According to r2SCAN meta-GGA, BaPtSi4 (C2/m) has a DOS at the Fermi level (SOC included) of 0.16 per eV per atom.
According to r2SCAN meta-GGA, TiZnInGa (Pmmm) has a reflectance at a wavelength of 450 nm of 50 %, a reflectance at a wavelength of 550 nm of 55 %, a reflectance at a wavelength of 633 nm of 54 % and a reflectance at a wavelength of 650 nm of 54 %.